First-principles data

HSE06 gives a pair made of a Ca-for-Hf substitution and a Li interstitial in monoclinic hafnium(IV) oxide (#14) a binding energy Eb for EF = Ev + Eg/2 (> 0 is attractive) of 0.77 eV.